r2SCAN meta-GGA run on interstitial B at the Σ7 (321)[-111] symmetric tilt grain boundary in CsCl-type NiAl, solute coverage of 1.09 nm⁻² (remark: not checked against measurements) finished: segregation energy at the most favourable site relative to the corresponding bulk NiAl site, negative if bound = -2.81 eV